Crystal; Space group; Case; Functional; Remark; Result
hexagonal vanadium diboride; -; -0.8% biaxial strain in the (0001) plane; DFT-LDA; -; lowest optical phonon frequency at Γ (imaginary shown as negative) 502.1 cm-1
GeSn11; P31m; +4.5% shear strain between [0001] and [1-100]; r2SCAN meta-GGA; -; "mean distance to the closest neighbouring atom 2.759 Å; d_min(Ge–first shell) 2.662 Å; maximum first-shell bond length around germanium 2.685 Å"
LiAgBa2Te2F2; P-4m2; -; DFT-LDA; -; heat of formation -2.25 eV per atom
Sn3Mg2Se2Te3; Immm; -0.75% biaxial strain in the (001) plane; DFT-LDA; -; theoretical band gap 0.25 eV
Pb2SnSi3C6; P1; -; r2SCAN meta-GGA; -; volume 14.0 Å^3/atom
YBiO4; I4_1/amd; -; DFT (PBEsol); doubtful; static k value 17.7
cupric fluoride; Cmce; -; HSE06+D3(BJ); not the ground state; magnetic moment 0.33 μ_B/atom
In4Ga2AlP7; R3m; -0.5% uniaxial strain along [1-100]; DFT (PBEsol); -; me* 0.10 m₀
trirutile Ta2VO6; -; -1% biaxial strain in the (100) plane; r2SCANh; not the ground state; magnetic moment 0.33 μ_B/atom
Sr10N4SeS3; P1; -; GW (G0W0@r2SCAN); -; theoretical minimum direct band gap 1.494 eV
LaScO2Se; Cmcm; -; AM05; -; me* 0.54 m₀
LaSc2ZnN; P4/mmm; -; HSE06 hybrid DFT; -; bulk modulus 88 GPa